HSE06@PBE predicts that SiGeO4 (No. 65) (+1.5% uniaxial strain along [001]) has a calculated energy gap of 4.46 eV.
SCAN predicts that YInN2 (R-3m) has a calculated energy gap of 1.86 eV.
DFT-PBE predicts that WTiO4 (No. 65) (-0.5% biaxial strain in the (100) plane) has a calculated energy gap of 0.00 eV.
optB86b-vdW predicts that WMo (No. 38) (+1.5% uniaxial strain along [010]) has a calculated energy gap of 0.00 eV.
GW (G0W0@PBE) predicts that Na3Cl2F (No. 139) has a calculated energy gap of 8.18 eV.
GFN1-xTB (tight binding) predicts that WMoS3Se (No. 156) has a calculated energy gap of 1.29 eV.
optB88-vdW predicts that γ-GeTe (Pnma) has a calculated energy gap of 0.63 eV. When GeTe (R3m) is measured, the optical gap is 0.8 eV (crystalline, approximate absorption edge, probably Burstein-shifted above the true gap).
DFT-PBE gives InGaAs2 (No. 8) (+1.6% uniaxial strain along [010]) a calculated energy gap of 0.00 eV. When unstrained Ga0.5In0.5As (alloy, F-43m) is measured, the band gap is 0.81 eV.